Zr2ScRhCu2Al3 (Amm2) by BLYP (remark: doubtful: the average over energy may be far from the value at the Fermi level itself, and can even change the other way) → density of states N(E) averaged over approximately E$_F$ ± 0.4 eV 0.799 states/eV per atom
RhPdCuIn (F-43m), neutral Pd vacancy, 32-atom cell by LDA → density of states N(E) averaged over approximately E$_F$ ± 0.4 eV 0.362 states/eV per atom